Computed values

When monoclinic HfO2 (P21/c) containing La dopants clustered on neighbouring sites at 12.5% of the cation sites, with vacancies on 3.12% of the O sites compensating their charge (σ = 0, Hf28La4O62 supercell) is calculated with r2SCAN+rVV10 (remark: not checked against measurements; the polar phase is strongly distorted), the E − E_Pca2_1 is -5.2 meV per formula unit.
When Ca-Ta co-doped m-HfO2 (P21/c), 3.12 cat% Ca and 6.25 cat% Ta (zero stress, one Hf29Ta2CaO64 special quasirandom structure (SQS)) is calculated with LDA (remark: not checked against measurements), the E − E_Pca2_1 is -46.8 meV per formula unit.